Simulation summary

Compound; System; Method; Remark; Initial-state chemical shift of the O 1s binding energy from its mean in the defect-free film [eV]; O 1s binding energy shift in the initial-state approximation, relative to the same atom without the defect [eV]
InGaZnO4 (amorphous, low density, 5.24 g/cm³); "O atom (bonded to 2 Ga and 1 Zn; 3.96 Å from the defect) at interstitial H (charge -1; as a hydroxyl; nearest metals Zn at 2.5 Å, In at 2.5 Å, In at 2.6 Å, Zn at 2.6 Å and In at 3.6 Å)"; r²SCAN; "not checked against measurements; a learned potential made the glass; metals trap two of the electrons, and in HSE06 such forms are almost never as stable as charge +1; includes a lasting rearrangement of the glass; without the cell's charged background, about 0.2 eV higher per unit of positive charge; with the core hole its sign may differ"; 0.15; 0.10
amorphous In-Ga-Zn oxide (In:Ga:Zn = 4:1:1); "O atom (bonded to 2 In and 2 Zn; 3.06 Å from the defect) at an O vacancy holding one H (charge +1; as H on metal; the missing O was bonded to 2 In, 1 Ga and 1 Zn; nearest metals In at 2.1 Å, Ga at 2.1 Å, In at 2.2 Å, Zn at 2.4 Å and Zn at 3.4 Å)"; r²SCAN; "not checked against measurements; a learned potential made the glass; without the cell's charged background, about 0.2 eV higher per unit of positive charge; with the core hole its sign may differ"; 0.58; 0.09
amorphous In-Ga-Zn oxide (In:Ga:Zn = 3:1:2); "O atom (bonded to 3 In and 1 Zn; 3.05 Å from the defect) at an O vacancy (charge 0; the missing O was bonded to 3 In; nearest metals In at 1.3 Å, In at 1.9 Å, In at 2.6 Å, In at 3.6 Å and Zn at 3.8 Å)"; r²SCAN; "not checked against measurements; a learned potential made the glass; with the core hole its sign may differ"; -0.04; 0.05
amorphous In-Zn oxide (In:Zn = 1:5); "O atom (bonded to 4 Zn; 3.42 Å from the defect) at an O vacancy (charge 0; the missing O was bonded to 1 In and 3 Zn; nearest metals Zn at 1.7 Å, Zn at 1.8 Å, Zn at 2.1 Å, In at 2.2 Å and Zn at 2.9 Å)"; r²SCAN; "not checked against measurements; a learned potential made the glass; it may ionize in a larger cell; with the core hole its sign may differ"; -0.23; -0.02
amorphous phase of In-Ga-Zn-O with 1:2:1 cation stoichiometry; "O atom (bonded to 1 In, 1 Ga and 2 Zn; 3.83 Å from the defect) at interstitial H (charge -1; as a hydroxyl; nearest metals Zn at 2.3 Å, Zn at 2.4 Å, Ga at 2.5 Å, In at 2.7 Å and In at 3.0 Å)"; r²SCAN; "not checked against measurements; a learned potential made the glass; metals trap two of the electrons, and in HSE06 such forms are almost never as stable as charge +1; without the cell's charged background, about 0.2 eV higher per unit of positive charge; with the core hole its sign may differ"; -0.20; 0.00
amorphous phase of In-Ga-Zn-O with 4:2:3 cation stoichiometry; "O atom (bonded to 2 In, 1 Ga and 1 Zn; 3.99 Å from the defect) at an O vacancy holding one H (charge -1; as H on metal; the missing O was bonded to 2 In and 1 Zn; nearest metals In at 1.7 Å, In at 2.1 Å, Zn at 2.1 Å, In at 3.4 Å and In at 3.5 Å)"; r²SCAN; "not checked against measurements; a learned potential made the glass; metals trap two of the electrons, and in HSE06 such forms are almost never as stable as charge +1; without the cell's charged background, about 0.2 eV higher per unit of positive charge; with the core hole its sign may differ"; 0.77; 0.04
amorphous phase of In-Ga-Zn-O with 2:1:3 cation stoichiometry; "O atom (bonded to 3 In and 1 Zn; 3.16 Å from the defect) at an O vacancy holding one H (charge +1; as H on metal; the missing O was bonded to 1 In and 2 Zn; nearest metals Zn at 2.0 Å, Zn at 2.2 Å, In at 2.5 Å, Zn at 3.0 Å and In at 3.1 Å)"; r²SCAN; "not checked against measurements; a learned potential made the glass; without the cell's charged background, about 0.2 eV higher per unit of positive charge; with the core hole its sign may differ"; -0.06; 0.53
amorphous In-Zn mixed oxide with a molar In-to-Zn ratio of 1:2; "O atom (bonded to 1 In and 3 Zn; 2.88 Å from the defect) at interstitial H (charge -1; as H on metal; nearest metals Zn at 1.6 Å, In at 2.3 Å, In at 2.5 Å, Zn at 2.8 Å and In at 3.1 Å)"; r²SCAN; "not checked against measurements; a learned potential made the glass; the structure isn't a minimum in HSE06; usually not the lowest form at this charge; includes a lasting rearrangement of the glass; without the cell's charged background, about 0.2 eV higher per unit of positive charge; with the core hole its sign may differ"; 0.06; 0.02
amorphous In-Ga-Zn oxide (In:Ga:Zn = 5:1:3); "O atom (bonded to 2 In and 2 Zn; 3.23 Å from the defect) at an O vacancy holding one H (charge +1; as H on metal; the missing O was bonded to 2 In and 1 Zn; nearest metals In at 2.1 Å, In at 2.1 Å, Zn at 2.2 Å, In at 3.2 Å and Zn at 3.2 Å)"; r²SCAN; "not checked against measurements; a learned potential made the glass; without the cell's charged background, about 0.2 eV higher per unit of positive charge; with the core hole its sign may differ"; -0.42; -0.01
amorphous In-Zn mixed oxide with a molar In-to-Zn ratio of 1:1; "O atom (bonded to 2 In and 1 Zn; 2.98 Å from the defect) at interstitial H (charge +1; as a hydroxyl; nearest metals In at 2.5 Å, In at 2.7 Å, In at 2.7 Å, Zn at 2.8 Å and Zn at 2.9 Å)"; r²SCAN; "not checked against measurements; a learned potential made the glass; includes a lasting rearrangement of the glass; without the cell's charged background, about 0.2 eV higher per unit of positive charge; with the core hole its sign may differ"; -0.14; 0.17
amorphous phase of In-Ga-Zn-O with 2:1:1 cation stoichiometry; "O atom (bonded to 2 Ga and 2 Zn; 3.10 Å from the defect) at an O vacancy holding two H (charge +2; as one H on metal and a hydroxyl; the missing O was bonded to 2 Ga and 1 Zn; nearest metals Ga at 1.8 Å, Ga at 1.9 Å, Zn at 2.1 Å, Ga at 2.5 Å and Ga at 3.7 Å)"; r²SCAN; "not checked against measurements; a learned potential made the glass; without the cell's charged background, about 0.2 eV higher per unit of positive charge; with the core hole its sign may differ"; 0.52; 0.04
amorphous In-Ga-Zn oxide (In:Ga:Zn = 5:1:6); "O atom (bonded to 3 In and 1 Zn; to 3 In without the defect; 2.60 Å from the defect) at interstitial H (charge -1; as H on metal; nearest metals In at 1.9 Å, In at 2.0 Å, In at 2.2 Å, Zn at 2.9 Å and In at 3.5 Å)"; r²SCAN; "not checked against measurements; a learned potential made the glass; usually not the lowest form at this charge; includes a lasting rearrangement of the glass; without the cell's charged background, about 0.2 eV higher per unit of positive charge; with the core hole its sign may differ"; -0.54; -0.20